DFT results

According to harmonic transition-state theory on optB88-vdW//rev-vdW-DF2, the reaction of adsorbed cyclo[CCCHCHCHCH] with adsorbed O to adsorbed cyclo[CCCCHCHCH] and OH on Ir(111) (remark: the same calculation in rev-vdW-DF2 missed its lab check on barriers) has a log10 of the forward rate constant in s⁻¹ at 200 °C, per site at unit coverages of -3.8, a log10 of the forward rate constant in s⁻¹ at 300 °C, per site at unit coverages of -0.9, a log10 of the forward rate constant in s⁻¹ at 400 °C, per site at unit coverages of 1.2 and a base-10 logarithm of the per-site reverse rate constant in s⁻¹ at 300 °C and unit coverages of 7.0.
At the harmonic transition-state theory on optB88-vdW//rev-vdW-DF2 level, the reaction N(CH3)2* → CH3NCH2* + H* on Si-terminated C49-TiSi2(021) (axes a < c < b) (remark: the same calculation in rev-vdW-DF2 missed its lab check on barriers) shows a decadic logarithm of the forward rate coefficient in s⁻¹ at 200 °C of -0.6, a decadic logarithm of the forward rate coefficient in s⁻¹ at 300 °C of 1.8, a decadic logarithm of the forward rate coefficient in s⁻¹ at 400 °C of 3.4 and a base-10 logarithm of the per-site reverse rate constant in s⁻¹ at 300 °C and unit coverages of 3.9.
According to harmonic transition-state theory on RPBE//rev-vdW-DF2, the reaction cyclo[C(CH3)CH2CH2CH2CH2]* → cyclo[C(CH3)CH2CH2CH2CH]* + H* on Si-terminated ZrSi2(021) (axes c < a < b) has a decadic logarithm of the forward rate coefficient in s⁻¹ at 200 °C of -2.2, a decadic logarithm of the forward rate coefficient in s⁻¹ at 300 °C of 0.3, a decadic logarithm of the forward rate coefficient in s⁻¹ at 400 °C of 2.1 and a base-10 logarithm of the per-site reverse rate constant in s⁻¹ at 300 °C and unit coverages of 1.7.
According to harmonic transition-state theory on optB88-vdW//rev-vdW-DF2, the reaction cyclo[C(CH(CH3)2)CH2CH2C(CH3)CHCH]* → cyclo[C(CH(CH3)2)CHCH2C(CH3)CHCH]* + H* on Ru(10-15) (remark: the same calculation in rev-vdW-DF2 missed its lab check on barriers) has a decadic logarithm of the forward rate coefficient in s⁻¹ at 200 °C of 11.4, a decadic logarithm of the forward rate coefficient in s⁻¹ at 300 °C of 11.6, a decadic logarithm of the forward rate coefficient in s⁻¹ at 400 °C of 11.8, a base-10 logarithm of the per-site reverse rate constant in s⁻¹ at 300 °C and unit coverages of 6.4 and a log10 of the reactive sticking coefficient at 300 °C of 0.0.
At the harmonic transition-state theory on RPBE//rev-vdW-DF2 level, dissociation of adsorbed AlF2 into AlF* and F* on Al-terminated Al3Ta(110) shows a decadic logarithm of the forward rate coefficient in s⁻¹ at 200 °C of 6.2, a decadic logarithm of the forward rate coefficient in s⁻¹ at 300 °C of 7.5, a decadic logarithm of the forward rate coefficient in s⁻¹ at 400 °C of 8.3 and a base-10 logarithm of the per-site reverse rate constant in s⁻¹ at 300 °C and unit coverages of 11.6.
According to harmonic transition-state theory on rev-vdW-DF2, AlFI(ads) → AlF(ads) + I(ads) on Al-terminated γ-TiAl(110) (remark: this method missed its lab check on barriers) has a decadic logarithm of the forward rate coefficient in s⁻¹ at 200 °C of 10.0, a decadic logarithm of the forward rate coefficient in s⁻¹ at 300 °C of 10.5, a decadic logarithm of the forward rate coefficient in s⁻¹ at 400 °C of 10.9 and a base-10 logarithm of the per-site reverse rate constant in s⁻¹ at 300 °C and unit coverages of 12.0.
According to harmonic transition-state theory on RPBE//rev-vdW-DF2, the elementary step HCl* + O* → OH* + Cl* on Al3Ti(110) with Al termination (remark: a lower minimum lies just before the saddle; no saddle was found on the path) has a log10 of the forward rate constant in s⁻¹ at 200 °C, per site at unit coverages of 12.3, a log10 of the forward rate constant in s⁻¹ at 300 °C, per site at unit coverages of 12.3 and a log10 of the forward rate constant in s⁻¹ at 400 °C, per site at unit coverages of 12.3.
According to harmonic transition-state theory on r2SCAN+rVV10//rev-vdW-DF2, the reaction BH3* + F* → BH2* + HF* on Mo(110) (remark: the same calculation in rev-vdW-DF2 missed its lab check on barriers) has a log10 of the forward rate constant in s⁻¹ at 200 °C, per site at unit coverages of -4.5, a log10 of the forward rate constant in s⁻¹ at 300 °C, per site at unit coverages of -1.2, a log10 of the forward rate constant in s⁻¹ at 400 °C, per site at unit coverages of 1.1 and a base-10 logarithm of the per-site reverse rate constant in s⁻¹ at 300 °C and unit coverages of 10.6.
At the harmonic transition-state theory on r2SCAN+rVV10//rev-vdW-DF2 level, the reaction of adsorbed NH3 with adsorbed Cl to form adsorbed NH2 and HCl on the Si-terminated (210) surface of TiSi (lattice constants b < c < a) (remark: the same calculation in rev-vdW-DF2 missed its lab check on barriers; a lower minimum lies just before the saddle) shows a log10 of the forward rate constant in s⁻¹ at 200 °C, per site at unit coverages of -4.9, a log10 of the forward rate constant in s⁻¹ at 300 °C, per site at unit coverages of -1.7 and a log10 of the forward rate constant in s⁻¹ at 400 °C, per site at unit coverages of 0.5.
According to harmonic transition-state theory on optB88-vdW//rev-vdW-DF2, the reaction Al(Me-amd)(CH3)* → Al(Me-amd)* + CH3* on Al/Ir-terminated IrAl(110) (Me-amd: N,N'-dimethylacetamidinate) (remark: the same calculation in rev-vdW-DF2 missed its lab check on barriers) has a decadic logarithm of the forward rate coefficient in s⁻¹ at 200 °C of 7.2, a decadic logarithm of the forward rate coefficient in s⁻¹ at 300 °C of 8.3, a decadic logarithm of the forward rate coefficient in s⁻¹ at 400 °C of 9.0 and a base-10 logarithm of the per-site reverse rate constant in s⁻¹ at 300 °C and unit coverages of 6.7.
According to harmonic transition-state theory on rev-vdW-DF2, the reaction Co(iPr-amd)2* + H* → Co(iPr-amd)* + HiPr-amd* on Al/Co-terminated CoAl(110) (HiPr-amd: N,N'-diisopropylacetamidine, iPr-amd: N,N'-diisopropylacetamidinate) (remark: this method missed its lab check on barriers; the program warned about an electronic state) has a log10 of the forward rate constant in s⁻¹ at 200 °C, per site at unit coverages of -10.9, a log10 of the forward rate constant in s⁻¹ at 300 °C, per site at unit coverages of -7.0, a log10 of the forward rate constant in s⁻¹ at 400 °C, per site at unit coverages of -4.3 and a base-10 logarithm of the per-site reverse rate constant in s⁻¹ at 300 °C and unit coverages of -10.2.
At the harmonic transition-state theory on r2SCAN+rVV10//rev-vdW-DF2 level, the bond-breaking step that turns adsorbed Al(CH3)Cl2 into adsorbed Al(CH3)Cl plus chlorine adatom on Al/Sc-terminated Al3Sc(111) (remark: the same calculation in rev-vdW-DF2 missed its lab check on barriers) shows a decadic logarithm of the forward rate coefficient in s⁻¹ at 200 °C of 11.5, a decadic logarithm of the forward rate coefficient in s⁻¹ at 300 °C of 11.6, a decadic logarithm of the forward rate coefficient in s⁻¹ at 400 °C of 11.7, a base-10 logarithm of the per-site reverse rate constant in s⁻¹ at 300 °C and unit coverages of 9.4 and a log10 of the reactive sticking coefficient at 300 °C of 0.0.
According to harmonic transition-state theory on optB88-vdW//rev-vdW-DF2, the reaction Ti(NH3)CpCl3* → Ti(NH3)CpCl2* + Cl* on N/Ti-terminated TiN(100) (remark: the same calculation in rev-vdW-DF2 missed its lab check on barriers) has a decadic logarithm of the forward rate coefficient in s⁻¹ at 200 °C of 7.7, a decadic logarithm of the forward rate coefficient in s⁻¹ at 300 °C of 8.7, a decadic logarithm of the forward rate coefficient in s⁻¹ at 400 °C of 9.3 and a base-10 logarithm of the per-site reverse rate constant in s⁻¹ at 300 °C and unit coverages of 9.0.
At the harmonic transition-state theory on r2SCAN+rVV10//rev-vdW-DF2 level, the reaction CH2C(C)NH2* → CHC(C)NH2* + H* on Co(0001) (remark: the same calculation in rev-vdW-DF2 missed its lab check on barriers) shows a decadic logarithm of the forward rate coefficient in s⁻¹ at 200 °C of 7.0, a decadic logarithm of the forward rate coefficient in s⁻¹ at 300 °C of 8.1, a decadic logarithm of the forward rate coefficient in s⁻¹ at 400 °C of 8.9 and a base-10 logarithm of the per-site reverse rate constant in s⁻¹ at 300 °C and unit coverages of 7.4.
According to harmonic transition-state theory on rev-vdW-DF2, the reaction SiH3F(a) → SiH2F(a) + H(a) on δ-Ni2Si(100), Ni termination, b < a < c axis convention (remark: this method missed its lab check on barriers; it probably has a faster way to split) has a decadic logarithm of the forward rate coefficient in s⁻¹ at 200 °C of 11.4, a decadic logarithm of the forward rate coefficient in s⁻¹ at 300 °C of 11.8, a decadic logarithm of the forward rate coefficient in s⁻¹ at 400 °C of 12.0, a base-10 logarithm of the per-site reverse rate constant in s⁻¹ at 300 °C and unit coverages of 8.6 and a log10 of the reactive sticking coefficient at 300 °C of 0.0.
At the harmonic transition-state theory on RPBE//rev-vdW-DF2 level, the surface reaction Rh(CH3)(PF3)2_ads → Rh(PF3)2_ads + CH3_ads at the Al/Rh-terminated (110) surface of RhAl shows a decadic logarithm of the forward rate coefficient in s⁻¹ at 200 °C of 11.5, a decadic logarithm of the forward rate coefficient in s⁻¹ at 300 °C of 11.7, a decadic logarithm of the forward rate coefficient in s⁻¹ at 400 °C of 11.8 and a base-10 logarithm of the per-site reverse rate constant in s⁻¹ at 300 °C and unit coverages of 6.4.